Compound  Space group  Functional  Bulk modulus K [GPa]
Sc2Zr5O13  No. 2  DFT-r2SCAN  212